DFT results

Compound; Space group; System; Method; Result
SrMgGa₃; I4̄m2, No. 119; on the lattice of SrMgAl3; SevenNet-0 (machine-learned potential); frequency of the lowest Γ-point optical mode (negative values denote imaginary frequencies) 46.77 cm^-1
Sc₄SeS₃Cl₄; Fmm2, No. 42; -; HSE06+D3; "mass density 2.852 g/cm^3; mean nearest-neighbour distance 2.529 Å; lattice parameter a 7.389 Å; b lattice parameter 10.31 Å; lattice parameter c 15.18 Å; avg. distance from S to its 4 NNs 2.577 Å"
BaGa₂SiSe₆; P1, No. 1; -; PBEsol; "ε∞ (isotropic average) 7.330; orientationally averaged refractive index in the long-wavelength limit 2.707"
In5Sb3Te3; Pmm2; -; PBEsol; mean atomic volume 36 Å^3/atom